DFT results

[PBE] monoclinic SnIn4Ag3 in Pm: volume = 23.9 Å³ per atom
[MACE-MPA-0 (machine-learned potential)] Ba2RuSnO6 in Fm-3m, at 6 GPa: volume = 13.6 Å³ per atom
[PET-OMat-S (machine-learned potential)] orthorhombic WSnO5 in Pmm2 (remark: doubtful: it relaxed to a cell whose proportions differ from the given one's by over 8%): volume = 13.1 Å³ per atom
[PET-OMAD-S+D3(BJ) (machine-learned potential)] monoclinic Hg2CdSe3 in C2: volume = 23.6 Å³ per atom
[PBEsol] rhombohedral NaBrF6 in R-3: volume = 13.5 Å³ per atom
[PBE+D3(BJ)] trigonal GaIn3Se3S in P3m1, +0.8% uniaxial strain parallel to [11-20]: volume = 27.3 Å³ per atom
[PET-OMAD-S (machine-learned potential)] Ge3N4 in P31c, -0.8% biaxial strain in the (0001) plane: volume = 12.3 Å³ per atom
[MACE-MPA-0 (machine-learned potential)] TlLiI2 in P4/mmm: volume = 34.4 Å³ per atom